Simulation summary

Compound & Space group & Case & Method & Lowest ω$_{opt}$(Γ) (< 0 if imaginary) [cm⁻¹] \\
\hline
GaSr$_{3}$ & P4/mmm & - & HSE12s & 51.51 \\
CO2 & P42/mnm & at 1.5 GPa & DFT-LDA & 155.5 \\
antiperovskite Ba3SnO & Pm-3m & - & DFT (PBEsol) & 39.26 \\
TaTi2 & Fd-3m & - & DFT (PBEsol) & -52.17 \\
Ga$_{2}$Al$_{4}$FeSc$_{2}$ & I4/mmm & - & SevenNet-l3i5 (machine-learned potential) & 65.58 \\
C$_{52}$H$_{46}$O$_{4}$ & P$\bar{1}$ & pressure: 1 GPa & r²SCAN+D3(BJ) & 44.82 \\
Ga$_{3}$PAs$_{2}$ & I$\bar{4}$m2 & - & DFT (PBEsol) & 71.93 \\
WMoO$_{6}$ & P4mm & - & PET-MAD-S 1.6 (machine-learned potential) & -176.6 \\
SiGe & P$\bar{6}$m2 & biaxially strained by -0.75% in the (10$\bar{1}$0) plane & Tersoff (force field) & 83.71 \\
Ga$_{3}$ZnMg$_{2}$Sr$_{2}$Si$_{4}$ & Cm & - & PET-OMat-S (machine-learned potential) & 71.70 \\
PtCoY$_{2}$ & P4/mmm & - & SevenNet-l3i5 (machine-learned potential) & 68.14 \\
SnNiFe$_{2}$ & P4/mmm & fixed Ir$_{2}$NiSn cell & HSE06 hybrid DFT & 96.90 \\